DFT results

Formula	Space group	Case	Theory	Remark	Smallest-magnitude principal value of the ¹⁷⁷Hf hyperfine tensor [MHz]	¹⁷⁷Hf A-tensor eigenvalue of intermediate magnitude [MHz]	¹⁷⁷Hf principal hyperfine coupling constant (largest in magnitude) [MHz]
monoclinic HfO2	P21/c	Co substitutional on Hf, charge +1, spin 1, about C1 symmetry, nucleus: Hf with 7 O at 2.03 to 2.24 Å, 3.11 Å from the atom with the most spin	HSE	hardly checked against measurements for such a metal; a lower, rearranged state exists; the ground state is unsure; the isotropic part lacks core polarization	5.45	5.97	7.32